DFT results

| crystal | space group | functional | result |
|---|---|---|---|
| strontium magnesium manganese hydride SrMg2MnH8 | P-3m1 | DFT (r2SCAN) | Néel temperature 13 K; TMF 18 K; Curie-Weiss temperature θCW 4.8 K; width of the magnon spectrum 13 meV; spin-wave velocity vsw (maximum) 3.5 km/s; minimum magnon velocity v_min 2.1 km/s |
| Sr2Rh3O8 | C2/m | hybrid DFT (HSE06) | computed Eg^dir 1.66 eV |
| Nb-Mn-Ni compound NbMnNi6 | P4/mmm | DFT (r2SCAN) | resistivity–mean free path product along the worst axis 26.3 ×10⁻¹⁶ Ω m²; transport spin polarisation 26 % |
| europium hexaboride | Pm-3m | DFT (r2SCAN) | ΔHf -0.55 eV atom⁻¹ |
| C8H12CdN6O4S2 | P21/c | r2SCAN+rVV10 | average volume per atom 11.6 Å³/atom |
| Sc-Cu-In compound ScCu6In6 | Immm | DFT (r2SCAN) | Bader volume averaged over Sc sites 12.9 Å^3; Bader volume averaged over Cu sites 14.3 Å^3; Bader volume averaged over In sites 20.4 Å^3 |
| Sc-Mg-Zr compound Sc5MgZr4 | P4/mmm | DFT (r2SCAN) | shear modulus G 32.9 GPa; Young's modulus of elasticity 84.3 GPa; transverse contraction ratio 0.28; density 4.28 g/cm^3; B 64.0 GPa; universal elastic anisotropy index 0.89 |
| Pt-Ag compound Pt2Ag13 | P-1 | DFT (r2SCAN) | distance between nearest platinum atoms 2.82 angstrom; NN Pt–Ag separation 2.83 angstrom; distance between nearest silver atoms 2.84 angstrom |